First-principles data

DFT-r2SCAN gives Al1 Ca3 Ga1 Ge2 (Imm2) a 44 component of the elastic stiffness tensor in Voigt notation of 28.3 GPa, a 55 component of the elastic stiffness tensor in Voigt notation of 40.9 GPa and a 66 component of the elastic stiffness tensor in Voigt notation of 38.3 GPa. r²SCAN+rVV10 gives K1 Sc1 Se5 U1 (Cmcm) a Se 4p orbital occupancy per atom of 4.5 and a normalized first moment of the occupied Se 4p projected density of states about the VBM of -2.66 eV.